{"formula": "In-Ga-O in the amorphous phase (In:Ga at. ratio 1:1)", "case": "In atom (bonded to 6 O; to 5 O without the defect; 2.47 Å from the defect) at interstitial H (charge -1; as a hydroxyl; nearest metals Ga at 2.4 Å, In at 2.5 Å, In at 2.6 Å, Ga at 3.1 Å and In at 3.2 Å)", "xc": "HSE06 on r²SCAN geometries", "remark": "such values missed their lab check, which had only other elements; a learned potential made the glass; metals trap two of the electrons, and in HSE06 such forms are almost never as stable as charge +1; includes a lasting rearrangement of the glass; the sign means little, as η is near 1", "C_Q(¹¹⁵In) [MHz]": -187}
{"formula": "aqueous acid attack by H3O⁺ on cluster-modeled WO3 (WO2(OH)-OWO2OH) with hydrolytic W-O bond rupture", "case": "hydrolysis in 1 M etchant with 2 extra explicit solvent waters", "xc": "LC-ωPBE-D3(BJ)/SMD//B3LYP-D4", "remark": "this method missed its lab check; in ωB97M-V/SMD it lies below a neighboring minimum, so is no barrier from that side; includes the metal's uptake of water; the metal may hold too few waters; forms with a further bridge, which can be much lower, were left out", "Gibbs free energy of activation for W–O bond cleavage at 25 °C relative to the separated reactants [kJ mol⁻¹]": 19.6}
{"formula": "Mo-O bond breaking by HF2⁻(aq) in MoO3 modeled as a MoO2(OH)-OMoO2OH cluster", "case": "no additional explicit waters, 1 M etchant, path with the incoming group binding the metal first", "xc": "ωB97M-V/SMD//B3LYP-D4", "remark": "this method missed its lab check; includes the metal's uptake of water; the metal may hold too few waters; with so few waters the separated reactants lie too high, so the etchant seems too reactive; forms with a further bridge, which can be much lower, were left out", "Gibbs free energy of the reactant complex relative to the separated reactants at 25 °C [kJ mol⁻¹]": -20.5, "activation free energy from the separated reactants to the first transition state (Mo–F bond formation) at 25 °C [kJ mol⁻¹]": -9.2, "relative Gibbs energy ΔG of the intermediate (bond uncleaved, incoming non-water group bound to the metal, 25 °C, separated reactants as zero) [kJ mol⁻¹]": -26.5, "Gibbs energy of the second transition state relative to the separated reactants (Mo-F forms, Mo-O breaks and H transfer, 25 °C) [kJ/mol]": -18.8, "product-complex free energy at 25 °C, referenced to the free reactants [kJ mol⁻¹]": -34.9}
{"formula": "In-Ga-O in the amorphous phase (In:Ga at. ratio 2:1)", "case": "Ga atom (bonded to 5 O; 3.46 Å from the defect) at an O vacancy holding one H (charge +1; as H on metal; the missing O was bonded to 2 In and 2 Ga; nearest metals Ga at 1.8 Å, In at 2.2 Å, Ga at 2.3 Å, In at 2.4 Å and Ga at 3.4 Å)", "xc": "r2SCAN", "remark": "not checked against measurements; a learned potential made the glass; the structure isn't a minimum in HSE06; without the cell's charged background, about 0.2 eV higher per unit of positive charge; with the core hole its sign may differ", "initial-state ΔBE(Ga 1s) vs. the Ga mean in the defect-free film [eV]": -0.35, "initial-state gallium 1s core-electron binding energy minus that of the same atom without the defect [eV]": 0.08}
{"formula": "CoSi2(111) (bare, Si-Co-Si termination)", "case": "surface Si atom (bonded to 3 Co and 2 Si, and to I and Ti of the adsorbate; level with the adsorbate-free surface's top heavy atom; one of 2 alike) beside intact adsorbed TiI4, coverage = 0.91/nm2", "xc": "RPBE ΔSCF on r²SCAN+rVV10 geometries", "remark": "its lab check passed, but had no case like this; partly dissociated, with a bond stretched by over 18%; at best metastable, as a reacted form is lower", "EB(Si 2p3/2) (EF = 0, calibrated to one experimental line) [eV]": 99.22, "silicon 2p3/2 core-electron binding energy shift (ΔCEBE) from the same level in the substrate [eV]": -0.28}
{"formula": "Mo", "sg": "Im-3m", "case": "F-H complex (off-center substitutional F at the Mo site, interstitial H), supercell, N_sites = 108", "xc": "PBEsol on rescaled r²SCAN geometries", "remark": "not checked against measurements; may include binding to the vacancy beside F; the interaction reaches far, so further shells and periodic images may matter; only an order of magnitude, with no vibrational entropy", "equilibrium log₁₀[c_pair/(c1 c2)] in dilute solution at 100 °C (c1 and c2 for unpaired atoms, all concentrations per host atom)": 13.3, "equilibrium log₁₀[c_pair/(c1 c2)] in dilute solution at 400 °C (c1 and c2 for unpaired atoms, all concentrations per host atom)": 7.4}
{"formula": "solute N at a Σ = 3 (110) twist boundary in BCC W", "case": "solute concentration at the boundary of 1 atom/0.85 nm²", "xc": "PBEsol", "remark": "only its sign in r2SCAN was checked against measurements", "Rice-Wang strengthening energy per solute atom (positive = strengthening, negative = embrittling), solute left at its as-cleaved site [eV]": -1.56}
{"formula": "Nb4N3", "sg": "I4/mmm", "case": "Os migration by the interstitial mechanism", "xc": "optB86b-vdW on r²SCAN geometries", "remark": "not checked against measurements", "activation energy for migration within the (001) plane [eV]": 2.89, "upper bound on the migration barrier for three-dimensional diffusion [eV]": 3.73, "solution energy at the highest saddle point, relative to bulk Os [eV]": 8.99}
{"formula": "N-decorated O vacancy near the interface of amorphous HfO2 on amorphous InGa3Zn2O8", "case": "5.8 Å deep in a-HfO2, measured from interface 1", "xc": "HSE06", "remark": "one site in one model", "net spin magnetic moment in charge state +5 [Bohr magnetons]": 0.00, "closest-neighbor bond length of the N atom, to O, charge state +5 [Å]": 1.208, "IAO partial charge on N (charge state +5) [e]": 0.33}
{"formula": "Mo2C", "sg": "Pbcn", "case": "Ir_i migration, cell edges ordered a < c < b", "xc": "RPBE on r²SCAN geometries", "remark": "not checked against measurements; a lower, disordered structure isn't counted", "migration energy along [001] [eV]": 0.75, "activation energy for migration in three dimensions [eV]": 1.41, "solution energy at the highest saddle point, relative to bulk Ir [eV]": 6.25}
{"formula": "aminated monoclinic HfO2(001), with 3.8 bridging NH2 and 3.8 bridging OH per nm²", "case": "band of the O-H stretch of hydrogen-bonded OH bonded to two Hf (the higher in wavenumber of 2 such; one mode per cell) at the reacting site after the step N-H* + HfCl4 → N-HfCl3* + HCl, 1.1 nm² cell", "xc": "rev-vdW-DF2", "remark": "such values missed their lab check in r2SCAN+rVV10; the product may have lower forms", "harm. freq. [cm-1]": 2763}
{"formula": "amorphous mixed oxide of indium, gallium and zinc in the atomic proportions 1:4:1", "case": "Ga atom (bonded to 5 O; 3.62 Å from the defect) at an O vacancy (charge +2; the missing O was bonded to 3 Ga; nearest metals Ga at 2.4 Å, Ga at 2.8 Å, Ga at 2.9 Å, Ga at 3.2 Å and Ga at 3.3 Å)", "xc": "LAK on r²SCAN geometries", "remark": "such values missed their lab check; a learned potential made the glass; includes a lasting rearrangement of the glass", "C_Q (e²qQ/h) of ⁷¹Ga [MHz]": -15.6}
{"formula": "Si–N bond-breaking reaction with two HF in aqueous etching of SiCN, modeled by the Si(CH3)(NH2)2-NHSiH3 cluster", "case": "3 additional explicit water molecules, 1 M preassociated etchant, associative pathway", "xc": "ωB97M-V/C-PCM//B3LYP-D4", "remark": "this method missed its lab check; in ωB97M-V/SMD it lies below a neighboring minimum, so is no barrier from that side", "activation free energy from the separated reactants to the first transition state (Si–F bond formation) at 25 °C [kJ mol⁻¹]": 16.1, "ΔG(separated reactants → TS2) at 25 °C with 2 H transfers in TS2 [kJ mol⁻¹]": -33.7}
{"formula": "strontium- and zirconium-codoped wurtzite AlN, with 4.17% and 4.17% of cation sites occupied, respectively", "case": "cell relaxed to zero stress, single Al44Sr2Zr2N48 SQS, lowest-energy polarization inversion path found with no imposed uniformity, 48 f.u.", "xc": "r2SCAN", "remark": "not checked against measurements", "ferroelectric switching energy barrier [meV per formula unit]": 74.0}
{"formula": "In-Zn-O in the amorphous phase (In:Zn at. ratio 2:1)", "case": "O atom (bonded to 3 In and 1 Zn; 2.60 Å from the defect) at an O vacancy (charge +2; the missing O was bonded to 4 In and 1 Zn; nearest metals Zn at 2.3 Å, In at 2.4 Å, In at 2.4 Å, In at 2.5 Å and In at 2.8 Å)", "xc": "LAK on r²SCAN geometries", "remark": "such values missed their lab check; a learned potential made the glass; includes a lasting rearrangement of the glass", "C_Q (e²qQ/h) of ¹⁷O [MHz]": -1.13}
{"formula": "the reaction Al(iPr-amd)* → Al* + iPr-amd* on Al-terminated Ni2Al3(10-11)", "case": "iPr-amd: N,N'-diisopropylacetamidinate", "xc": "rev-vdW-DF2", "remark": "DFT didn't follow the whole path", "Al-N bond length in the transition state (breaking bond) [Å]": 2.50, "absolute value of the transition-state imaginary frequency, frozen slab [cm-1]": 78, "net adsorbate charge at the transition state from Bader analysis [e]": -1.03, "E_ZPE(TS) − E_ZPE(IS) [eV]": 0.03}
{"formula": "amorphous InGaZnO4", "case": "reaction In-O + H2 → In-H + H-O of one molecule with one In-O bond, at one 2.09 Å bond picked for a low transition state, with the attacked In bonded to 5 O, and the leaving O to 1 Zn and 2 In at angles of 93° and 132° to the bond", "xc": "rev-vdW-DF2 on r²SCAN+rVV10 geometries", "remark": "barely checked against measurements; a learned potential made the glass; other bonds change too; probably about 0.2 eV too low, to judge by coupled cluster on molecules; the search is unsure in glasses with a metal; reducing the cations instead may be far more favourable", "transition-state energy above the molecule's lowest state beside the bond [eV]": 0.18}
{"formula": "amorphous Ga-Zn oxide (Ga:Zn = 1:1)", "case": "Zn atom (bonded to 4 O; 3.03 Å from the defect) at an O vacancy (charge 0; the missing O was bonded to 4 Zn; nearest metals Zn at 1.8 Å, Zn at 1.8 Å, Zn at 1.9 Å, Zn at 3.0 Å and Ga at 3.3 Å)", "xc": "r2SCAN", "remark": "not checked against measurements; a learned potential made the glass; with the core hole its sign may differ", "initial-state ΔBE(Zn 1s) vs. the Zn mean in the defect-free film [eV]": 0.44, "initial-state zinc 1s core-electron binding energy minus that of the same atom without the defect [eV]": 0.23}
{"formula": "zinc-blende GaAs", "sg": "F-43m", "case": "Cu on Ga's site next to Si on Ga's site, charge -1, Cs symmetry, local vibrational mode: the 2nd highest of 3", "xc": "HSE06 at r²SCAN's lattice", "harmonic mode frequency ω (64-site supercell, Brillouin zone sampled at one point) [cm-1]": 375}
{"formula": "Ga-Zn-O in the amorphous phase (Ga:Zn at. ratio 5:1)", "case": "Ga atom (bonded to 4 O; 3.81 Å from the defect) at an O vacancy with two H 2.7 and 4.2 Å away (charge +2; as one H on metal and a hydroxyl; the missing O was bonded to 3 Ga; the metals nearest to the vacant site are Ga at 2.0 Å, Ga at 2.1 Å, Ga at 2.4 Å, Ga at 2.8 Å and Ga at 3.4 Å)", "xc": "r2SCAN", "remark": "such values missed their lab check; a learned potential made the glass", "C_Q (e²qQ/h) of ⁷¹Ga [MHz]": 6.3, "EFG tensor asymmetry": 0.88}
{"formula": "diffusion of the pair of substitutional Cl and a vacancy on Si sites along the (103)[010] symmetric tilt grain boundary in C11b MoSi2", "xc": "PBEsol", "remark": "not checked against measurements", "migration barrier along [010] [eV]": 2.07, "migration barrier along [-301] [eV]": 2.61, "minimum migration barrier over directions, relative to the bulk value [eV]": 0.66, "migration barrier in the easiest direction minus the bulk's, plus the segregation energy [eV]": -0.83}
{"formula": "In-Ga-O in the amorphous phase (In:Ga at. ratio 1:5)", "case": "O atom (bonded to 1 In and 2 Ga; 3.62 Å from the defect) at an O vacancy (charge +2; the missing O was bonded to 2 Ga; nearest metals Ga at 2.7 Å, Ga at 2.7 Å, Ga at 2.9 Å, Ga at 2.9 Å and Ga at 3.4 Å)", "xc": "r2SCAN", "remark": "such values missed their lab check; a learned potential made the glass; includes a lasting rearrangement of the glass", "C_Q (e²qQ/h) of ¹⁷O [MHz]": 6.05, "EFG tensor asymmetry": 0.40}
{"formula": "α-quartz SiO2", "sg": "P3221", "case": "Mg on Si's site next to S on O's site, in its lowest form at each charge", "xc": "DD-r²SCAN", "remark": "not checked against measurements", "relaxation volume in charge state 0 [Å^3]": 11.1, "dE_f/dε for biaxial strain in the (001) plane, tension positive, q = 0 [meV/%]": -6, "rate of change of the formation energy with uniaxial-stress tensile strain along [100], q = 0, lowest value over orientations [meV/%]": -75, "strain derivative of the defect formation energy for uniaxial stress along [100] (tensile strain positive), charge state 0, maximum over defect orientations [meV/%]": 47}
{"formula": "Ta at the Σ9 symmetric tilt grain boundary with [1-10] tilt axis and (221) habit plane in fcc Ir", "case": "solute on the Ir site 3.7 Å away from the interface plane, boundary area of 0.89 nm² per solute atom", "xc": "r2SCAN", "remark": "this method missed its lab check", "impurity segregation energy with respect to the substitutional position in bulk Ir (negative = attractive) [eV]": -0.27}
{"formula": "single In adatom on freestanding 1H-MoS2 monolayer with a vertical O_S + O_S substitutional pair", "xc": "r²SCAN+rVV10", "remark": "not checked against measurements", "trans-sheet penetration energy barrier measured from the as-landed position [eV]": 6.62}
{"formula": "α-Al2O3", "sg": "R-3c", "case": "Zr on Al's site next to Zr on Al's site, charge -1, spin 1/2, about Ci symmetry, nucleus: Al with 6 O at 1.85 to 2.00 Å, 2.91 Å from the atom with the most spin, mean of 2 alike", "xc": "DD-PBE0 on HSE06 geometries", "remark": "the isotropic part lacks core polarization", "a_iso(²⁷Al) [MHz]": 7.24, "²⁷Al dipolar hyperfine coupling b (A∥ = a_iso + 2b) [MHz]": 0.38}
{"formula": "amorphous mixed oxide of indium, gallium and zinc in the atomic proportions 1:3:2", "case": "Zn atom (bonded to 5 O and 1 H; to 5 O without the defect; 2.07 Å from the defect) at an O vacancy holding two H (charge +2; as one H on metal and a hydroxyl; the missing O was bonded to 2 Ga and 2 Zn; nearest metals Zn at 1.5 Å, Ga at 1.9 Å, Zn at 2.2 Å, Ga at 2.3 Å and Ga at 3.3 Å)", "xc": "HSE06 on r²SCAN geometries", "remark": "such values missed their lab check; a learned potential made the glass", "⁶⁷Zn quadrupole coupling C_Q (eQV_zz/h) [MHz]": 18.8}
{"formula": "reactant complex (RC) for Al(CH3)3 + HOSiH2OSiH2OH → Al(OSiH2OSiH2OH)(CH3)2 + CH4 in the gas phase", "case": "singlet; path: direct proton transfer from the second OH; second reactant: a molecular model of a pair of neighbouring silanols; surface modeled: silica", "xc": "r²SCAN-D4//ωB97X-D3(BJ)", "remark": "not checked against measurements", "ΔH_298 with respect to the isolated reactants [kJ mol⁻¹]": -80.1}
{"formula": "Si(110), with one H on each top Si atom, after adsorbing 4.8 HCl per nm²", "case": "reaction HCl(g) → HCl(surface, split or whole), 1.25 nm² cell", "xc": "r²SCAN+rVV10", "remark": "this method missed its lab check on metals; a rebuilt layer, which a real surface needn't reach", "interval-averaged reaction energy (coverage from 3.2/nm² to the current coverage) [eV]": -0.76}
{"formula": "monoclinic ZrO2", "sg": "P21/c", "case": "Nb dopant on a Zr site, charge -1, spin 1, about C1 symmetry, nucleus: O with 3 Zr at 2.14 to 2.23 Å and 1 Nb at 2.23 Å, 2.23 Å from the atom with the most spin", "xc": "PBEsol on HSE06 geometries", "¹⁷O hyperfine coupling (Axx + Ayy + Azz)/3 [MHz]": 2.04, "¹⁷O anisotropic HFCC A_aniso (A∥ = A_iso + 2A_aniso) [MHz]": -1.74, "quadrupolar coupling constant χ of oxygen-17 [MHz]": -0.87, "site spin magnetisation (Voronoi-cell integration) [electrons]": 0.063}
{"formula": "substitutional Sn at the Si site 2.1 Å below the Sc-terminated ScSi(010) surface", "case": "lattice parameters c < a < b", "xc": "r²SCAN+rVV10 on rescaled rev-vdW-DF2 geometries", "remark": "the same calculation in rev-vdW-DF2 missed its lab check on pure metals", "E_sub (Sn replacing Si, solid α-Sn and solid Si references) [eV]": 0.89}
{"formula": "interstitial S in the subsurface of Si-terminated TaSi2(10-12)", "case": "1.0 S/nm², most stable site at a depth of 2.15–4.3 Å", "xc": "RPBE on rescaled rev-vdW-DF2 geometries", "remark": "the same calculation in rev-vdW-DF2 missed its lab check on pure metals; a host atom moved far off its site; metastable, as a structure with a displaced host atom lies over 1 eV lower", "absorption energy (S referenced to gas-phase H2S − H2, negative = exothermic) [eV]": 4.74, "energy relative to adsorbed S [eV]": 6.44}